{"formula": "Sr3ScFe2O9", "sg": "P-3m1", "xc": "PBEsol+DMFT", "largest lasting moment of a d shell in the paramagnet [μB]": 3.291, "largest instantaneous moment of a d shell [μB]": 3.510}
{"formula": "V2Co5Ni", "sg": "I4/mmm, tetragonal", "xc": "r2SCAN", "remark": "doubtful", "density of states within about 0.4 eV of the Fermi level [states/eV per atom]": 0.618, "spin polarisation near the Fermi level [%]": -77.43, "largest spin moment on one atom [μB]": 1.116, "energy of mixing from VCo3 and VNi3 in the Pm-3m structure [meV/atom]": -53.06}
{"formula": "Ag2Al", "sg": "P2/m, monoclinic", "case": "Li replacing Ag (next to 10 Ag and 2 Al), 1-in-16 replacement", "xc": "MACE-MPA-0 (machine-learned potential)", "substitution energy [eV]": -0.64}
{"formula": "Ti3Cu4", "sg": "I4/mmm, tetragonal", "case": "Cd replacing Ti (10-fold site), 1-in-15 replacement", "xc": "BEEF-vdW", "remark": "doubtful: it includes the strain energy of another functional's geometry", "substitution energy [eV]": 0.76}
{"formula": "YAu2In", "case": "(110)-oriented film, ca. 7 Å thick, outermost gold exchanged for copper", "xc": "HSE06", "work function [eV]": 3.66}
{"formula": "Rh3CuGa4", "sg": "I4/mmm, tetragonal", "xc": "HSE06", "remark": "doubtful: it includes the strain energy of another functional's geometry", "energy of formation [eV/atom]": -0.70}
{"formula": "CoSb2O6 (cobalt antimonate)", "sg": "P-31m, trigonal", "case": "(11-20) facet, 10.4 Å thick film", "xc": "HSE06", "remark": "not the ground state", "net moment [μB/atom]": 0.33}
{"formula": "BaCoRhGe2", "sg": "I-4m2, tetragonal", "xc": "optPBE-vdW", "remark": "doubtful: it includes the strain energy of another functional's geometry", "energy of formation [eV/atom]": -0.56}
{"formula": "SrSbO2Cl", "sg": "P21/m, monoclinic", "case": "(110) facet, 10.5 Å thick film", "xc": "r2SCAN+rVV10", "ionization energy [eV]": 6.23}
{"formula": "MgLa2Ge2", "sg": "P4/mbm, tetragonal", "case": "neutral missing Mg atom, cell size N_atoms = 30", "xc": "r2SCAN+SOC", "density of states within about 0.4 eV of the Fermi level [states/eV per atom]": 0.420}
{"formula": "Ba2ThCu2Se5", "sg": "C2/m, monoclinic", "case": "(010) facet, 4.2 Å thick film", "xc": "r2SCAN+D3(BJ)-ATM", "electron affinity [eV]": 2.54}
{"formula": "Cd2ZnHg5S2Te6", "sg": "Cm", "xc": "PBEsol", "energy of formation [eV/atom]": -0.25}
{"formula": "Cd5S2Se3", "sg": "I-4m2, tetragonal", "xc": "PBEsol", "energy of formation [eV/atom]": -0.59}
{"formula": "In6ReSe7", "sg": "R3, rhombohedral", "case": "closely spaced impurity pair", "xc": "rVV10", "net spin moment of the cell [μB]": 4, "largest spin moment on one atom [μB]": 0.958, "interaction energy of the pair (negative for attraction) [eV]": -1.745}
{"formula": "CaGa4O7", "sg": "C2/c, monoclinic", "case": "W replacing Ca, 1-in-4 replacement", "xc": "r2SCAN", "remark": "doubtful: the moment doesn't fit the electron count, so bands are partly filled on this k-mesh", "net spin moment of the cell [μB]": 3.037, "largest spin moment on one atom [μB]": 1.617}
{"formula": "FeZn2", "sg": "Cmcm", "case": "(001) surface, 4.2 Å film", "xc": "r2SCAN", "net moment [μB/atom]": 0.98}